Computed values

With PBE0-D3(BJ)//ωB97X-D3(BJ), we obtain for gaseous MoCpCl2⁺ (triplet, cation of: dichloro(cyclopentadienyl)molybdenum) (remark: the singlet is spin-contaminated, so the true gap is probably about twice this) a relative electronic energy of the singlet (triplet = 0) of 0.27 eV. Calculations on gaseous SnI⁻ (triplet, anion of: tin monoiodide) with r2SCAN-D4//ωB97X-D3(BJ) (remark: the singlet is spin-contaminated, so the true gap is probably about twice this) yield a relative electronic energy of the singlet (triplet = 0) of 0.20 eV. With ωB97M-V//ωB97X-D3(BJ), we obtain for gaseous PO⁻ (triplet, anion of: phosphorus monoxide) (remark: the singlet is spin-contaminated, so the true gap is probably about twice this) a relative electronic energy of the singlet (triplet = 0) of 0.27 eV. Calculations on gaseous MoCl4(PMe3)2 (name: tetrachlorobis(trimethylphosphine)molybdenum) with r2SCAN-D4//ωB97X-D3(BJ) (remark: the singlet is spin-contaminated, so the true gap is probably about twice this) yield a relative electronic energy of the singlet (triplet = 0) of 0.48 eV. Calculations on gaseous TaMe (name: methyltantalum) with r2SCAN-D4//ωB97X-D3(BJ) (remark: the singlet is spin-contaminated, so the true gap is probably about twice this) yield a relative electronic energy of the singlet (triplet = 0) of 0.03 eV. Calculations on gaseous ZrCpCl (name: chloro(cyclopentadienyl)zirconium) with PBE0-D3(BJ)//ωB97X-D3(BJ) (remark: the singlet is spin-contaminated, so the true gap is probably about twice this) yield a relative electronic energy of the singlet (triplet = 0) of 0.15 eV. With B2GP-PLYP-D3(BJ)//ωB97X-D3(BJ), we obtain for gaseous WCl5(PMe3)⁻ (triplet, anion of: pentachloro(trimethylphosphine)tungsten) (remark: the singlet is spin-contaminated, so the true gap is probably about twice this) a relative electronic energy of the singlet (triplet = 0) of 0.30 eV. Calculations on gaseous IrCp(OH2) (name: aqua(cyclopentadienyl)iridium) with PBE0-D3(BJ)//ωB97X-D3(BJ) (remark: a ground state's spin is unsure) yield a relative electronic energy of the singlet (triplet = 0) of 0.21 eV. Calculations on gaseous MoOCl⁻ (triplet, anion of: chlorooxomolybdenum) with r2SCAN-D4//ωB97X-D3(BJ) (remark: the singlet is spin-contaminated, so the true gap is probably about twice this; a ground state's spin is unsure) yield a relative electronic energy of the singlet (triplet = 0) of 0.16 eV. With r2SCAN-D4//ωB97X-D3(BJ), we obtain for gaseous MoF3⁺ (triplet, cation of: molybdenum trifluoride) (remark: the singlet is spin-contaminated, so the true gap is probably about twice this) a relative electronic energy of the singlet (triplet = 0) of 0.26 eV. With PBE0-D3(BJ)//ωB97X-D3(BJ), we obtain for gaseous SeI⁺ (triplet, cation of: selenium monoiodide) (remark: the singlet is spin-contaminated, so the true gap is probably about twice this) a relative electronic energy of the singlet (triplet = 0) of 0.26 eV. With B2GP-PLYP-D3(BJ)//ωB97X-D3(BJ), we obtain for gaseous V(NH2)3 (name: triamidovanadium) (remark: the singlet is spin-contaminated, so the true gap is probably about twice this) a relative electronic energy of the singlet (triplet = 0) of 0.43 eV. Calculations on gaseous IrOF2⁻ (triplet, anion of: difluorooxoiridium) with B2GP-PLYP-D3(BJ)//ωB97X-D3(BJ) (remark: the singlet is spin-contaminated, so the true gap may differ much) yield a relative electronic energy of the singlet (triplet = 0) of 0.21 eV. Calculations on gaseous BO2⁺ (triplet, cation of: boron dioxide) with B2GP-PLYP-D3(BJ)//ωB97X-D3(BJ) (remark: the singlet is spin-contaminated, so the true gap is probably about twice this) yield a relative electronic energy of the singlet (triplet = 0) of 0.16 eV. With PBE0-D3(BJ)//ωB97X-D3(BJ), we obtain for gaseous TaF2⁺ (triplet, cation of: tantalum difluoride) (remark: the singlet is spin-contaminated, so the true gap is probably about twice this) a relative electronic energy of the singlet (triplet = 0) of 0.23 eV. With ωB97M-V//ωB97X-D3(BJ), we obtain for gaseous TiCl(NH2)2⁻ (triplet, anion of: diamidochlorotitanium) (remark: the singlet is spin-contaminated, so the true gap may differ much; a ground state's spin is unsure) a relative electronic energy of the singlet (triplet = 0) of 0.13 eV.